First-principles data

- theta-aluminum oxide, N_O-N_O, charge -1, spin 1/2, on the O site with 3 Al at a mean 1.79 Å and the O site with 3 Al at a mean 1.79 Å, about C2h symmetry, nucleus: Al with 3 O at 1.77 to 1.80 Å and 1 N at 1.78 Å, 1.78 Å from the atom with the most spin, mean of 4 alike: DD-PBE0 on HSE06 geometries (remark: this charge is never the stable one) quadrupole coupling eQVzz/h of ²⁷Al -8.67 MHz, net spin on the atom (in its Voronoi cell) 0.002 electrons
- Al2O3 film on the Si(001) substrate, O atom (bonded to 3 Al at 1.72 to 2.02 Å; 2.4 Å from the defect's centre; 2.3 Å into the amorphous Al2O3 from the interface) at an O vacancy (charge 0; 3.8 Å into the amorphous Al2O3 from the interface) in a stack: HSE06 ΔSCF (remark: atoms' shifts narrowly missed their lab check; one small model of the interface; includes a wider rearrangement of the stack) core-level O 1s binding-energy shift (relative to the same atom without the defect) -0.94 eV
- clean Co(0001), ordered monolayer of the phosphonic acid C12H11O3P (R-PO(OH)2 → RPO3H* + ½ H2, R = biphenyl-4-yl), 3.81 × 10¹⁴ molecules/cm², 2 per cell: rev-vdW-DF2 (remark: this kind of calculation missed its lab check; such tilts were far too large) mean tilt of the tails from the surface normal 17 degrees
- formation of WO(SiHCl2)Cl3 from WOCl4 and SiHCl via gas-phase insertion: ωB97X-D3(BJ) reaction entropy at 298 K and 1 bar -160.2 J/(mol K), zero-point contribution to the reaction enthalpy 11.3 kJ/mol
- amorphous SiOCN with 11 at.% H (Si40O40N18C10H14 model), reaction Si-O + HBr → Si-Br + H-O of one molecule with one Si-O bond, lowest value found among bonds of this type: r²SCAN+rVV10 (remark: barely checked against measurements; the glass is a bond-switching model; probably about 0.2 eV too low, to judge by coupled cluster on molecules) transition-state energy (relative to the free gas and the empty glass) 0.29 eV
- tetragonal SrTiO3 in I4/mcm, Re on Ti's site, charge +2, spin 1/2, about C1 symmetry, nucleus: Ti with 6 O at 1.89 to 2.01 Å, 3.95 Å from the atom with the most spin: PBEsol on HSE06 geometries (remark: some of the distortion may be the host's own) net spin on the atom (in its Voronoi cell) 0.036 electrons
- a-InZnO (In:Zn = 5:1), O atom (bonded to 4 In; 3.29 Å from the defect) at interstitial H (charge -1; as a hydroxyl; nearest metals In at 2.5 Å, In at 2.5 Å, In at 2.6 Å, In at 2.9 Å and In at 2.9 Å): DFT-r2SCAN (remark: such values missed their lab check; a learned potential made the glass; the structure isn't a minimum in HSE06; it may ionize in a larger cell; metals trap two of the electrons, and in HSE06 such forms are almost never as stable as charge +1; includes a lasting rearrangement of the glass) quadrupole coupling C_Q of ¹⁷O 1.24 MHz, field-gradient asymmetry η 0.81
- V_N–H complex near the Si3N4/polar GaN interface, amorphous Si3N4 on GaN(0001) (Ga face), interface no. 1, 5.1 Å from the interface into the Si3N4: DFT-HSE06 (remark: one site in one model; includes a wider rearrangement of the stack; its rebonding leaves an atom further out short of a bond; the passivant doesn't stay bonded at the defect; its depth differs with its charge; not checked against measurements) binding energy (positive if bound) relative to a free H atom (Fermi level at the VBM of GaN) 3.39 eV
- CH3 adsorbed on an Al/Ni-terminated NiAl(110) slab already carrying 2.4 dmap per nm², 1.64 nm² cell, dmap: 1-dimethylamino-2-propoxide: optB88-vdW//rev-vdW-DF2 (remark: the same calculation in rev-vdW-DF2 missed its lab check on clean surfaces; the layer rearranges into a lower form than its reference; the clean surface's cell may differ in width) change in adsorption energy from the clean surface (positive if weaker) 0.13 eV
- the aqueous cleavage of the Si-O bond of Si(OH)F2-OSiH3 (a cluster model of SiO2) by H3PO4, 6 further explicit waters, etchant at 1 mol/L, associative path: LC-ωPBE-D3(BJ)/SMD//B3LYP-D4 (remark: this method missed its lab check; in ωB97M-V/SMD it lies below a neighboring minimum, so is no barrier from that side) Gibbs energy of the second transition state relative to the separated reactants (H transfer, 25 °C) 46.8 kJ/mol, Gibbs energy of the third transition state relative to the separated reactants (Si-O breaks, 25 °C) 53.6 kJ/mol
- a-InGaO (In:Ga = 1:5), H atom (neighbours Ga at 1.54 Å (which has 3 O), Ga at 2.02 Å (5 O); nearest O at 2.32 and 2.46 Å) at an O vacancy holding one H (charge 0; as H on metal; the missing O was bonded to 3 Ga; nearest metals Ga at 1.9 Å, Ga at 1.9 Å, Ga at 2.5 Å, Ga at 3.3 Å and Ga at 3.5 Å): LAK on r²SCAN geometries (remark: a learned potential made the glass; this form is never the stable one in HSE06) net s spin on the atom (in its PAW sphere) 0.001 electrons
- adsorbate-free (111) surface of CoSi2 with Si/Co/Si as its top three atomic layers, N atom (bonded to 2 C and Si, and to Si of the surface) of intact adsorbed SiH3(NMe2), coverage 0.91 × 10¹⁴ cm⁻²: RPBE ΔSCF on r²SCAN+rVV10 geometries (remark: its lab check passed, but had no case like this; at best metastable, as a reacted form is lower) core-level N 1s binding energy (from the Fermi level, calibrated to one measured line) 399.90 eV
- O vacancy with 2 N in place of 2 O beside it near the interface of SiO2 on the polar faces of GaN, amorphous SiO2 on GaN(0001) (Ga face), interface no. 1, 0.7 Å from the interface into the SiO2: DFT-r2SCAN (remark: one site in one model; one charge is only metastable; involves a charge at which two N have bonded as N2 or its anion; includes a wider rearrangement of the stack; its depth differs with its charge; the same calculation in HSE06 missed its lab check) transition level above valence band of GaN (+4/+3) -0.36 eV
- amorphous In-Ga-Zn-O (In:Ga:Zn = 2:3:1), Ga atom (bonded to 4 O at 1.84 to 1.94 Å), sample 5, generated by quenching, no defect introduced: HSE06 on r²SCAN geometries (remark: such values missed their lab check; a learned potential made the glass) quadrupole coupling C_Q of ⁷¹Ga 22.7 MHz
- monoclinic HfO2 with a fluorinated (001) face carrying bridging fluorine at an areal density of 7.6 nm⁻², C atom (bonded to 3 F and C; C-F 1.33 to 1.37 Å, C-C 1.52 Å) of intact adsorbed hexafluoroacetylacetone (enol), coverage 0.95 × 10¹⁴ cm⁻²: r²SCAN ΔSCF on r²SCAN+rVV10 geometries (remark: not checked against measurements; one of several forms of this termination; the surface is metastable, as it has a lower form; at best metastable, as a reacted form is lower) core-level C 1s binding-energy shift (relative to C bonded to 3 F and C in gaseous Hhfac, 1.32, 1.34, 1.35 and 1.54 Å from its heavy neighbours) -1.12 eV, initial-state part of the C 1s shift (relative to C bonded to 3 F and C in gaseous Hhfac, 1.32, 1.34, 1.35 and 1.54 Å from its heavy neighbours) -0.06 eV, final-state (screening) part of the C 1s shift (relative to C bonded to 3 F and C in gaseous Hhfac, 1.32, 1.34, 1.35 and 1.54 Å from its heavy neighbours) -1.06 eV
- SiHCl3 + CH3CH2OH → SiHCl2OCH2CH3 + HCl (gas-phase protonolysis): ωB97X-D3(BJ) reaction entropy at 298 K and 1 bar -16.9 J/(mol K), zero-point contribution to the reaction enthalpy -9.0 kJ/mol
- amorphous phase of InGaZnO4 (3 K/ps quench), In atom (bonded to 5 O at 2.03 to 2.28 Å), sample 6, generated by quenching, no defect introduced: DFT-r2SCAN (remark: such values missed their lab check, which had only other elements; a learned potential made the glass) quadrupole coupling C_Q of ¹¹⁵In 59 MHz, field-gradient asymmetry η 0.54
- CuCl2(s) in C2/m, etch reaction CuCl2(s) + PF3(g) → CuCl2(PF3)(g): RPBE//r²SCAN+rVV10 (remark: only r2SCAN+rVV10 has a lab check's verdict) overall reaction energy per atom removed 0.24 eV
- crystalline AlSb (F-43m) containing 6.25 Mg_Al impurities per hundred Al sites (1.1×10²¹ cm⁻³), r2SCAN+rVV10 cell dimensions of the dopant-free crystal, periodic dopants in the neutral charge state, local point group -43m: DFT-r2SCAN (remark: not checked against measurements) mean nearest-neighbor distance of Mg 2.749 Å, displacement of Mg from the lattice site 0.00 Å, mean nearest-neighbor distance of the replaced atom in the undoped host 2.667 Å
- reaction Al(N(CH3)2)2(EtCp)* → Al(N(CH3)2)2* + (EtCp)* on Al-terminated Ni2Al3(10-11): harmonic transition-state theory on RPBE//rev-vdW-DF2 log10 of the backward rate constant in s⁻¹ (300 °C, per site at unit coverages) 2.9, log10 of the reaction probability per collision from the gas (300 °C) -3.1
- Al(CH3CH(CH2)CH3)2Cl adsorbed on Al/Cu-terminated θ-CuAl2(101): detailed balance with unit sticking on rev-vdW-DF2 (remark: this method missed its lab check on binding energies) log10 of the desorption rate constant in s⁻¹ (200 °C) 2.4, log10 of the desorption rate constant in s⁻¹ (300 °C) 5.1, log10 of the desorption rate constant in s⁻¹ (400 °C) 7.0
- Hf0.5Zr0.5O2, orthorhombic, space group Pbcn (No. 60), on a (011) polar-phase template at +3% epitaxial strain, in its own energetically favored orientation, one Hf16Zr16O64 quasirandom configuration: DFT-r2SCAN (remark: not checked against measurements) shortest edge of the pseudocubic cell 4.831 Å, middle edge of the pseudocubic cell 5.425 Å, longest edge of the pseudocubic cell 5.690 Å
- Cl on S's site beside Cl on S's site in the same plane in free-standing monolayer 2H-MoS2: dielectric-dependent range-separated hybrid r²SCAN (remark: a charge is only barely stable; such values missed their lab check) transition level above valence band (0/-1) 2.63 eV, transition level below conduction band (0/-1) 0.13 eV, transition level relative to the vacuum level (0/-1) -4.03 eV
- 4H-silicon carbide, Ti_i center, 4H polytype, charge +4, atom: C with 4 Si at 1.94 to 2.11 Å and 1 Ti at 1.97 Å, 2.0 Å from the defect: r²SCAN ΔSCF (remark: such values missed their lab check) core-level C 1s binding-energy shift (relative to the same site in the perfect crystal) 2.72 eV, core-level C 1s binding-energy shift (relative to the mean over C's sites in the perfect crystal) 2.70 eV, initial-state part of the C 1s shift (relative to the same site in the perfect crystal) 3.17 eV, final-state (screening) part of the C 1s shift (relative to the same site in the perfect crystal) -0.45 eV
- clean Cu(111), C atom (bonded to 3 C) of intact adsorbed (1,3-cyclohexadiene)(methylcyclopentadienyl)iridium, coverage 0.67 × 10¹⁴ cm⁻²: PBEsol ΔSCF on r²SCAN+rVV10 geometries (remark: its lab check passed, but had no case like this; partly dissociated, with a bond stretched by over 18%) core-level C 1s binding energy (from the Fermi level, calibrated to one measured line) 284.17 eV
- amorphous In-Ga-Zn-O (In:Ga:Zn = 1:3:2), O atom (bonded to 1 In, 1 Ga and 1 Zn; 2.85 Å from the defect) at interstitial H (charge -1; as H on metal; nearest metals In at 1.8 Å, In at 2.3 Å, Ga at 2.4 Å, Ga at 2.7 Å and Ga at 3.1 Å): DFT-r2SCAN (remark: such values missed their lab check; a learned potential made the glass; usually not the lowest form at this charge; includes a lasting rearrangement of the glass) quadrupole coupling C_Q of ¹⁷O 4.05 MHz, field-gradient asymmetry η 0.65
- one Se atom on free-standing graphene with a single C vacancy whose 3 rim atoms are replaced by N: HSE06-D3(BJ) on r²SCAN+rVV10 geometries (remark: r2SCAN+rVV10 missed the one such barrier measured; bonds of the sheet break open; the atom probably desorbs more easily than it passes; partly strain, at r2SCAN+rVV10's lattice constant) barrier to pass through the sheet from where it lands 3.75 eV
- ligand-transfer intermediate in the gas-phase reaction SnCl2 + AlI3 → SnClI + AlClI2, singlet spin state, old bonds retained alongside the new: ωB97X-D3(BJ) Sn-Cl distance (bond that the reaction breaks) 2.64 Å, Sn-Cl Mayer bond order (bond that the reaction breaks) 0.49, Al-I distance (bond that the reaction breaks) 2.60 Å, Al-I Mayer bond order (bond that the reaction breaks) 0.73, Sn-I distance (bond that the reaction forms) 2.88 Å, Sn-I Mayer bond order (bond that the reaction forms) 0.66
- amorphous In-Ga-Zn oxide (In:Ga:Zn = 1:4:1), O atom (bonded to 1 In, 2 Ga and 1 Zn; 3.37 Å from the defect) at an O vacancy (charge +2; the missing O was bonded to 3 In and 1 Ga; nearest metals In at 2.4 Å, In at 2.5 Å, In at 2.5 Å, Ga at 2.5 Å and Ga at 3.2 Å): DFT-r2SCAN (remark: such values missed their lab check; a learned potential made the glass; includes a lasting rearrangement of the glass) quadrupole coupling C_Q of ¹⁷O 4.31 MHz, field-gradient asymmetry η 0.47
- zinc-blende GaAs in F-43m, As on Ga's site next to a vacancy of Ga, net spin 0 μB at charge -1 and 1 μB at charge -2: DD-r²SCAN transition level above valence band (-1/-2) 1.17 eV, transition level below conduction band (-1/-2) 0.18 eV
- In2O3 (Ia-3) doped with scandium to 4.8×10²⁰ cm⁻³ (1.56% of the indium sites), periodic supercell, dopant charge state q = 0, site next to 6 O, undoped r2SCAN cell parameters, site point group 2, SOC not included: TASK on r²SCAN geometries (remark: not checked against measurements; another form is close in energy, and other methods may prefer it) dopant scattering potential for electrons (rms matrix element times cell volume, between states 0.54 Å⁻¹ apart and 0.99 eV from the band edge) 76 eV Å³
- silicon, S_Si-Bi_Si, charge 0, spin 1/2, about Cs symmetry, nucleus: Si with 1 S at 2.30 Å and 3 Si at 2.33 to 2.36 Å, 4.0 Å from the atom with the most spin: r²SCAN on HSE06 geometries (remark: probably depends on the cell's size; the isotropic part lacks core polarization) isotropic ²⁹Si hyperfine coupling a -24.1 MHz, axial ²⁹Si hyperfine coupling b (A∥ = a + 2b) -8.57 MHz